Simulation summary

Pb2SSe [P4/nmm], (100) surface, 6.4 Å film by GGA-PBEsol -> ionisation energy 4.5 eV